thermal ALD of Rh on Rh(211) from Rh(CH2CHCH2)3, then O2, doses: 10 Pa for 2 s then 100 Pa for 10 s, with 5 s purges | a mean-field microkinetic model on r2SCAN+rVV10//rev-vdW-DF2 (worse than guessing on published processes) (remark: this model missed its lab check; every site acts as a step edge in the model; the precursor already loosens a ligand as it lands; the model has no sink for the precursor's carbon, so any that stays limits growth; saturation is unsure, as dense layers rebuild the surface; the slab's lower magnetic state isn't used; no growth of Rh, with solid Rh2O3 favoured; that may be false, as this functional puts deposition too far uphill; not yet steady) | net per-cycle Rh growth at 100 °C: 0.00 atoms/nm²